crystal	symmetry	method	energy per atom referenced to the P4mm structure [meV atom⁻¹]
ilmenite-type LiNbO3	R-3, rhombohedral	SevenNet-l3i5 (machine-learned potential)	-41.46